Task: estimate the r2SCAN meta-GGA result for (100) cleavage through a layer of interstitial H in copper (Cu) (Fm-3m) (1 H per 4 primitive in-plane unit cells (planar density 3.92 × 10¹⁴ cm⁻²), electrically neutral cell, fracture plane between layers initially 1.79 Å apart).
Answer: change in relaxed cleavage energy per hydrogen atom (energy of segregation from the crystal to the cleaved surface, negative means embrittlement) -0.69 eV and relative change in relaxed work of separation with respect to the pure crystal -12.4 %

Task: estimate the r²SCAN+rVV10//rev-vdW-DF2 result for the reaction MoH2(EtCp)2* + H* → MoH(EtCp)2* + H2* on Mo(110) precovered with 9.1 H per nm² (slab cell with a surface area of 1.75 nm²) (remark: the same calculation in rev-vdW-DF2 missed its lab check on clean surfaces' barriers; an adsorbate's ring lies on the surface, and has nearly left its metal; the barrier may be too high, as the path starts above the reactants' lowest state).
Answer: ΔE‡ from the separately adsorbed reactants 2.67 eV

Task: estimate the r²SCAN ΔSCF on HSE06 geometries result for a Si atom (bonded to 4 O at 1.58 to 1.67 Å; 2.8 Å from the defect's centre; 1.8 Å into the amorphous SiO2 from the interface) at an N vacancy with added 2 H (charge +3; 0.3 Å into the amorphous SiO2 from the interface) in a stack of SiO2 on GaN(1-100) (remark: atoms' shifts narrowly missed their lab check; one small model of the interface; atoms move off their sites; the passivant doesn't stay bonded at the defect; a lower structure may be missing; the frozen core made Si's shifts 12% too large in test molecules).
Answer: Si 2p XPS peak shift toward higher binding energy from the average position inside the amorphous SiO₂ before the defect is introduced 1.05 eV

Q: What does RPBE-D3//r²SCAN+rVV10 give for GaMe3 adsorbed on α-cristobalite SiO2(101) with 4.9 OCH3 per nm² (non-dissociative adsorption, θ = 0.61 nm⁻²) (remark: not checked against measurements; at best metastable, as a reacted form is lower in r2SCAN+rVV10)?
A: The electronic adsorption energy ΔE_ads, exothermic negative is -0.50 eV.

Task: estimate the r2SCAN meta-GGA result for an O atom (bonded to 2 In and 1 Ga at 1.82 to 2.22 Å) in amorphous 3:2:1 indium-gallium-zinc oxide (no defects, quench #6) (remark: such values missed their lab check; a learned potential made the glass).
Answer: nuclear quadrupole coupling constant C_Q of ¹⁷O 5.60 MHz and EFG asymmetry parameter η 0.31

Task: estimate the dielectric-dependent r²SCAN hybrid on r²SCAN geometries result for interstitial O at the perfect screw dislocation in GaAs (F-43m) (Burgers vector 1/2⟨110⟩, line along ⟨110⟩, core structure: glide set, reconstructed with a double period, one defect per 16.0 Å of line) (remark: the same calculation in r2SCAN missed its lab check in Si).
Answer: defect–dislocation binding energy for q = 0, positive for attraction 2.27 eV

Q: What does r²SCAN with HSE06 band edges give for Ru on Al's site in Al8SbAs7 (F-43m) (an ordered alloy, on the 16e site with 3 As + 1 Sb neighbours at a mean 2.49 Å, in the growth that favours it most, with chemical potentials relative to the elements of -1.22 eV for Ru and -0.54 eV for Al) (remark: not checked against measurements)?
A: The defect formation energy ΔHD,q (q = +1, EF = EV) is 2.46 eV, the defect formation energy ΔHD,q (q = 0, EF = EV) is 3.35 eV, the defect formation energy ΔHD,q (q = -1, EF = EV) is 4.78 eV, the defect formation energy ΔHD,q (q = -2, EF = EV) is 6.91 eV and the formation energy with the Fermi level at midgap is 3.29 eV.

Q: What does DFT (PBEsol) give for a single Ir adatom at an A step (with a square microfacet) of Pd(111) (remark: the same calculation in r2SCAN+rVV10 missed its lab check on metal adatoms; functionals disagree on its spin; one such structure, met by chance)?
A: The E_ads (free-atom reference) after it has entered or rearranged the surface is -7.207 eV.

Q: What does ωB97M-V/C-PCM//B3LYP-D4 with no outer waters give for the aqueous half-reaction [WO2F3(H2O)]⁻ + H⁺ + e⁻ ⇌ [WOF3(OH)(H2O)]⁻ (remark: the same calculation in ωB97M-V/SMD missed its lab check)?
A: The E° vs SHE is -0.40 V.

Q: What does HSE06-D3(BJ)//r²SCAN+rVV10 give for the reaction Si2Cl6 → SiCl3* + SiCl3* (dissociative adsorption; SiCl3 = trichlorosilyl) on bare (101) surface of anatase TiO₂ (A_cell = 1.16 nm²) (remark: not checked against measurements)?
A: The pre-reaction adsorption energy (negative = energetically favorable) is -1.11 eV, the relative energy of the product (non-interacting reactants taken as zero) is -1.34 eV and the ΔEr (separated reactants → product) at the best site found is -1.37 eV.

Task: estimate the r²SCAN+rVV10 result for a bilayer of GaSe-type Ga2SSe (S-Ga-Ga-Se from the bottom) on SnS2 with its upper layer shifted 7/12 of the cell's long diagonal from AbC CbbC stacking (sites lettered from the bottom, anions in capitals, strained to a common lattice, AbC AccA is at 1/3) (remark: not checked against measurements).
Answer: energy relative to AbC AccA stacking 10.58 meV per unit cell, perpendicular distance between facing atomic planes of neighbouring layers 3.191 Å and potential step (top vacuum minus bottom vacuum) 226.4 mV

Q: What does r²SCAN+rVV10 give for Ca/Sn co-substituted wurtzite GaN with cation-site fractions of 25% Ca and 25% Sn (cell relaxed to zero stress, single Ga₂₄Ca₁₂Sn₁₂N₄₈ SQS, lowest-energy polarization inversion path found with no imposed uniformity, 48 f.u.)?
A: The volume per cation at the transition state is 27.61 Å³, the c/a (TS) is 1.563 and the calculated band gap (at the transition state) is 0.5 eV.

Q: What does PBE0-D3(BJ)//ωB97X-D3(BJ) give for the gas-phase ligand exchange Cu(dmap)2 + Zn(C2H5)2 → Cu(C2H5)(dmap) + Zn(C2H5)(dmap) (dmap: 1-dimethylamino-2-propoxide) (remark: not checked against measurements; the saddle lies below the separated products)?
A: The Δ‡H at 298 K (doublet PES, referenced to separated reactants) is -19.0 kJ/mol.

Task: estimate the collision theory for hard spheres 5 Å across result for the gas-phase insertion reaction of SiH₂ with MoI₄ giving Mo(SiH₂I)I₃ (remark: not checked against measurements; no saddle was found, and the real rate may be far lower; may be far slower at low pressure).
Answer: upper-bound log₁₀[k∞(100 °C)/(cm³ molec⁻¹ s⁻¹)] -9.4, upper-bound log₁₀[k∞(200 °C)/(cm³ molec⁻¹ s⁻¹)] -9.3, upper-bound log₁₀[k∞(300 °C)/(cm³ molec⁻¹ s⁻¹)] -9.3 and upper-bound log₁₀[k∞(400 °C)/(cm³ molec⁻¹ s⁻¹)] -9.3

Task: estimate the DD-PBE0 on HSE06 geometries result for Be substituting for Si neighboring Ga substituting for Si in 4H-silicon carbide (P6₃mc) (4H polytype, charge 0, spin 1/2, on the hexagonal site of Si and the hexagonal site of Si, about C1 symmetry, nucleus: Be with 3 C at 1.78 to 1.89 Å, part of the defect, 1.89 Å from the atom with the most spin) (remark: not fully relaxed; probably depends on the cell's size).
Answer: A_iso(⁹Be) 0.90 MHz, axial component b of the beryllium-9 hyperfine tensor (A∥ = A_iso + 2b) -0.83 MHz, beryllium-9 nuclear quadrupole coupling constant (NQCC) 1.27 MHz and atomic spin population (Voronoi partitioning) 0.027 electrons

Q: What does HSE06 (relaxed in HSE06) + transition-state theory with r²SCAN prefactors give for H interstitial in 1:4:1 (In:Ga:Zn) amorphous In-Ga-Zn oxide (remark: a learned potential made the glass; the activation energy is too high, to judge by measurements)?
A: The standard deviation across samples of the Arrhenius activation energy of defect diffusion, charge state +1, 100 to 400 °C is 0.13 eV.